Computed values

Compound, Case, Functional, Remark, Result
wurtzite-type Al₀.₇₅Sc₀.₂₅N containing 8.33 at.% substitutional arsenic on an anion basis, "stress-free, one quasi-random Al36Sc12N44As4 cell, single domain", r2SCAN, not checked against measurements, "e33 piezoelectric coefficient 2.14 C/m2; e31 piezoelectric coefficient -0.56 C/m2; e15 piezoelectric coefficient -0.20 C/m2; e31,eff of a substrate-clamped thin film -1.49 C/m2"
wurtzite Al₀.₇₅Sc₀.₂₅N co-doped with Ca (8.33% of cation sites) and Zr (8.33% of cation sites), "stress-free, one quasi-random Al28Sc12Zr4Ca4N48 cell, single domain", PBEsol, not checked against measurements, "e33 piezoelectric coefficient 2.88 C/m2; e31 piezoelectric coefficient -0.78 C/m2; e15 piezoelectric coefficient -0.27 C/m2; e31,eff of a substrate-clamped thin film -3.03 C/m2"
Ce-doped polar orthorhombic HfO₂ (Pca2₁) with Ce on 6.25% of cation sites, "(001) film at -1% biaxial strain, one quasi-random Hf30Ce2O64 cell, single domain, axis 1 the long one and 3 along the polarization as counted from fluorite", PBEsol, not checked against measurements, e33 piezoelectric coefficient -1.13 C/m2; e31 piezoelectric coefficient -1.12 C/m2; e32 piezoelectric coefficient -1.38 C/m2; e15 piezoelectric coefficient -0.08 C/m2; e24 piezoelectric coefficient 0.75 C/m2
wurtzite GaN with Be on 8.33% of the cation sites and Si on 8.33% of the cation sites, "stress-free, one quasi-random Ga40Be4Si4N48 cell, single domain", PBEsol, not checked against measurements, "e33 piezoelectric coefficient 0.63 C/m2; e31 piezoelectric coefficient -0.41 C/m2; e15 piezoelectric coefficient -0.26 C/m2; e31,eff of a substrate-clamped thin film -0.56 C/m2"
polar orthorhombic (Pca21) ZrO2 with Y on 9.38% of the cation sites and V on 9.38% of the cation sites, "stress-free, one quasi-random Zr26Y3V3O64 cell, single domain, axis 1 the long one and 3 along the polarization as counted from fluorite", r2SCAN+rVV10, not checked against measurements; the polar phase is strongly distorted; functionals disagree widely, e33 piezoelectric coefficient -1.97 C/m2
Ce-doped polar orthorhombic ZrO₂ (Pca2₁) with Ce on 12.5% of cation sites, "(111) film at 0% biaxial strain, one quasi-random Zr28Ce4O64 cell, single domain, axis 1 the long one and 3 along the polarization as counted from fluorite", PBEsol, not checked against measurements, e33 piezoelectric coefficient -1.58 C/m2; e31 piezoelectric coefficient -1.26 C/m2; e32 piezoelectric coefficient -1.59 C/m2; e15 piezoelectric coefficient -0.15 C/m2; e24 piezoelectric coefficient 0.79 C/m2
polar orthorhombic (Pca21) ZrO2 with Sc on 6.25% of the cation sites and F on 3.12% of the anion sites, "stress-free, one quasi-random Zr30Sc2O62F2 cell, single domain, axis 1 the long one and 3 along the polarization as counted from fluorite", HSE06, not checked against measurements, e33 piezoelectric coefficient -1.29 C/m2; e31 piezoelectric coefficient -1.98 C/m2; e32 piezoelectric coefficient -1.73 C/m2; e15 piezoelectric coefficient -0.35 C/m2; e24 piezoelectric coefficient 0.57 C/m2
wurtzite AlN with Lu on 25% of the cation sites, "stress-free, one quasi-random Al36Lu12N48 cell, single domain", HSE06, not checked against measurements, "e33 piezoelectric coefficient 2.02 C/m2; e31 piezoelectric coefficient -0.72 C/m2; e15 piezoelectric coefficient -0.32 C/m2; e31,eff of a substrate-clamped thin film -1.69 C/m2"
polar orthorhombic (Pca21) Hf0.5Zr0.5O2 with Ca on 3.12% of the cation sites and compensating vacancies on 1.56% of the O sites, "(111) film at -2% biaxial strain, one quasi-random Zr16Hf15CaO63 cell, single domain, axis 1 the long one and 3 along the polarization as counted from fluorite", PBEsol, not checked against measurements, e33 piezoelectric coefficient -1.76 C/m2; e31 piezoelectric coefficient -0.89 C/m2; e32 piezoelectric coefficient -1.69 C/m2; e15 piezoelectric coefficient -0.10 C/m2; e24 piezoelectric coefficient 0.73 C/m2
"HfO₂ (polar orthorhombic, No. 29) doped with Sc and Ta on 12.5% and 12.5% of the cation sites respectively", "stress-free, one quasi-random Hf24Sc4Ta4O64 cell, single domain, axis 1 the long one and 3 along the polarization as counted from fluorite", HSE06, not checked against measurements, e33 piezoelectric coefficient -1.36 C/m2; e31 piezoelectric coefficient -2.32 C/m2; e32 piezoelectric coefficient -1.55 C/m2; e15 piezoelectric coefficient -0.42 C/m2; e24 piezoelectric coefficient 0.52 C/m2
"polar orthorhombic ZrO₂ whose cation sites are 12.5% La and 6.25% Ge, with 3.12% of the O sites vacant to compensate", "stress-free, one quasi-random Zr26La4Ge2O62 cell, single domain, axis 1 the long one and 3 along the polarization as counted from fluorite", r2SCAN, not checked against measurements; the polar phase is strongly distorted; a more distorted form of the stress-free polar phase is lower, e33 piezoelectric coefficient -0.61 C/m2; e31 piezoelectric coefficient -1.06 C/m2; e32 piezoelectric coefficient -0.78 C/m2; e15 piezoelectric coefficient 0.02 C/m2; e24 piezoelectric coefficient 0.91 C/m2
wurtzite-structure ZnO with 25% of its cation sites occupied by Ca, "(0001) film at -1% biaxial strain, one quasi-random Zn36Ca12O48 cell, single domain", LDA, not checked against measurements, "e33 piezoelectric coefficient 1.61 C/m2; e31 piezoelectric coefficient -0.67 C/m2; e15 piezoelectric coefficient -0.51 C/m2; e31,eff of a substrate-clamped thin film -1.80 C/m2"
wurtzite-structure BeO with 4.17% of its cation sites occupied by Zn, "stress-free, one quasi-random Be46Zn2O48 cell, single domain", r2SCAN, not checked against measurements, "e33 piezoelectric coefficient 0.29 C/m2; e31 piezoelectric coefficient -0.18 C/m2; e15 piezoelectric coefficient -0.06 C/m2; e31,eff of a substrate-clamped thin film -0.24 C/m2"
polar orthorhombic (Pca21) HfO2 with Gd on 6.25% of the cation sites and compensating vacancies on 1.56% of the O sites, "(111) film at +2% biaxial strain, one quasi-random Hf30Gd2O63 cell, single domain, axis 1 the long one and 3 along the polarization as counted from fluorite", r2SCAN+rVV10, not checked against measurements, e33 piezoelectric coefficient -1.51 C/m2; e31 piezoelectric coefficient -2.48 C/m2; e32 piezoelectric coefficient -1.81 C/m2; e15 piezoelectric coefficient -0.41 C/m2; e24 piezoelectric coefficient 0.61 C/m2
wurtzite GaN co-doped with Be (25% of cation sites) and Hf (25% of cation sites), "stress-free, one quasi-random Ga24Be12Hf12N48 cell, single domain", PBEsol, not checked against measurements, "e33 piezoelectric coefficient 1.71 C/m2; e31 piezoelectric coefficient -0.40 C/m2; e15 piezoelectric coefficient -0.13 C/m2; e31,eff of a substrate-clamped thin film -1.22 C/m2"
wurtzite AlN co-doped with Mg (8.33% of cation sites) and Si (8.33% of cation sites), "(0001) film at 0% biaxial strain, one quasi-random Al40Mg4Si4N48 cell, single domain", PBEsol, not checked against measurements, "e33 piezoelectric coefficient 1.57 C/m2; e31 piezoelectric coefficient -0.63 C/m2; e15 piezoelectric coefficient -0.35 C/m2; e31,eff of a substrate-clamped thin film -1.12 C/m2"
wurtzite-structure BeO with 50% of its cation sites occupied by Mg, "stress-free, one quasi-random Be24Mg24O48 cell, single domain", PBEsol, not checked against measurements, "e33 piezoelectric coefficient 2.23 C/m2; e31 piezoelectric coefficient -0.63 C/m2; e15 piezoelectric coefficient -0.24 C/m2; e31,eff of a substrate-clamped thin film -2.01 C/m2"
"polar orthorhombic (Pca21) ZrO2 with Gd on 6.25% of the cation sites, Ge on 3.12% of the cation sites and compensating vacancies on 1.56% of the O sites", "stress-free, one quasi-random Zr29Gd2GeO63 cell, single domain, axis 1 the long one and 3 along the polarization as counted from fluorite", r2SCAN, not checked against measurements; functionals disagree widely, e33 piezoelectric coefficient -0.91 C/m2
wurtzite GaN co-doped with Sr (8.33% of cation sites) and Si (8.33% of cation sites), "stress-free, one quasi-random Ga40Sr4Si4N48 cell, single domain", r2SCAN+rVV10, not checked against measurements, "e33 piezoelectric coefficient 1.01 C/m2; e31 piezoelectric coefficient -0.33 C/m2; e15 piezoelectric coefficient -0.35 C/m2; e31,eff of a substrate-clamped thin film -0.65 C/m2"
wurtzite-structure AlN with 16.7% of its cation sites occupied by Lu, "(0001) film at 0% biaxial strain, one quasi-random Al40Lu8N48 cell, single domain", PBEsol, not checked against measurements, "e33 piezoelectric coefficient 1.93 C/m2; e31 piezoelectric coefficient -0.72 C/m2; e15 piezoelectric coefficient -0.33 C/m2; e31,eff of a substrate-clamped thin film -1.59 C/m2"
wurtzite AlN co-doped with Zn (16.7% of cation sites) and Si (16.7% of cation sites), "(0001) film at -2% biaxial strain, one quasi-random Al32Zn8Si8N48 cell, single domain", r2SCAN, not checked against measurements, "e33 piezoelectric coefficient 0.83 C/m2; e31 piezoelectric coefficient -0.65 C/m2; e15 piezoelectric coefficient -0.43 C/m2; e31,eff of a substrate-clamped thin film -0.86 C/m2"
GaN (wurtzite), "(0001) film at +3% biaxial strain, single domain", r2SCAN+rVV10, not checked against measurements, "e33 piezoelectric coefficient 1.14 C/m2; e31 piezoelectric coefficient -0.16 C/m2; e15 piezoelectric coefficient -0.15 C/m2; e31,eff of a substrate-clamped thin film -0.44 C/m2"
wurtzite GaN with In on 4.17% of the cation sites, "stress-free, one quasi-random Ga46In2N48 cell, single domain", PBEsol, not checked against measurements, "e33 piezoelectric coefficient 0.77 C/m2; e31 piezoelectric coefficient -0.44 C/m2; e15 piezoelectric coefficient -0.30 C/m2; e31,eff of a substrate-clamped thin film -0.63 C/m2"
wurtzite-structure GaN with 16.7% of its cation sites occupied by La, "(0001) film at +2% biaxial strain, one quasi-random Ga40La8N48 cell, single domain", r2SCAN, not checked against measurements, "e33 piezoelectric coefficient 1.10 C/m2; e31 piezoelectric coefficient -0.32 C/m2; e15 piezoelectric coefficient -0.30 C/m2; e31,eff of a substrate-clamped thin film -0.70 C/m2"